First-principles data

Calculations on the V_S⁰ defect (next to 2 Ba and 4 Sr) in orthorhombic ordered Ba₀.₂₅Sr₀.₇₅S (Cmmm) (supercell of 48 atoms) with DFT-r2SCAN (remark: doubtful: the run may have ended in a false, metastable or unconverged electronic or spin state) yield an average outward movement of the atoms coordinating the defect site of 0.074 Å and a maximum atomic displacement in the host lattice of 0.115 Å.
With DFT-r2SCAN, we obtain for the V_Rh⁰ defect in monoclinic Y₆RhZn (C2/m) (supercell of 32 atoms) an average outward movement of the atoms coordinating the defect site of 0.054 Å and a maximum atomic displacement in the host lattice of 0.056 Å.
With DFT-r2SCAN, we obtain for a neutral Ti vacancy in Ti2NbAl9 (I4/mmm) (48-atom cell) an average outward movement of the atoms coordinating the defect site of -0.007 Å and a maximum atomic displacement in the host lattice of 0.120 Å.
With r²SCAN+rVV10, we obtain for the V_F⁰ defect (site 2 of 3) in monoclinic molybdenum pentafluoride (C2/c) (supercell of 36 atoms) an average outward movement of the atoms coordinating the defect site of 0.339 Å and a maximum atomic displacement in the host lattice of 0.629 Å.
Calculations on the Zn_Ga⁰ defect in cubic RuPdZnGa (F-43m) (supercell of 32 atoms) with DFT-r2SCAN yield an average outward movement of the atoms coordinating the defect site of 0.019 Å and a maximum atomic displacement in the host lattice of 0.032 Å.
Calculations on a neutral Ni vacancy (site 1 of 2) in WNi3 (I4/mmm) (36-atom cell) with DFT-r2SCAN yield an average outward movement of the atoms coordinating the defect site of -0.037 Å and a maximum atomic displacement in the host lattice of 0.071 Å.
Calculations on the V_Cd⁰ defect (site 6 of 7) in trigonal ordered Cd₀.₈₇₅Zn₀.₁₂₅Se₀.₆₂₅Te₀.₃₇₅ (P3m1) (supercell of 48 atoms) with DFT-r2SCAN yield an average outward movement of the atoms coordinating the defect site of -0.334 Å and a maximum atomic displacement in the host lattice of 0.360 Å.
Calculations on the V_Sb⁰ defect (next to 2 Fe and 8 Ti) in monoclinic Ti₁₀FeSb₅ (C2) (supercell of 32 atoms) with DFT-r2SCAN (remark: doubtful) yield an average outward movement of the atoms coordinating the defect site of -0.187 Å and a maximum atomic displacement in the host lattice of 0.241 Å.
With r²SCAN+D3(BJ), we obtain for the Pb_Ga⁰ defect (site 1 of 2) in rhombohedral Ga₂PbBr₆ (R3) (supercell of 36 atoms) an average outward movement of the atoms coordinating the defect site of -0.117 Å and a maximum atomic displacement in the host lattice of 0.591 Å.
With DFT-PBEsol, we obtain for a neutral Lu vacancy in LuWO4Cl (P-1) (42-atom cell) (remark: doubtful: the result may have an error that comes from the set-up or the analysis) an average outward movement of the atoms coordinating the defect site of 0.097 Å.
Calculations on the V_Br⁰ defect (site 3 of 3) in orthorhombic ZrIBr₂ (Amm2) (supercell of 32 atoms) with r²SCAN+D3(BJ) yield an average outward movement of the atoms coordinating the defect site of 0.175 Å and a maximum atomic displacement in the host lattice of 0.284 Å.
Calculations on a neutral I vacancy in Ba4Se2IBr (P2/m) (32-atom cell) with DFT-r2SCAN yield an average outward movement of the atoms coordinating the defect site of -0.115 Å and a maximum atomic displacement in the host lattice of 0.120 Å.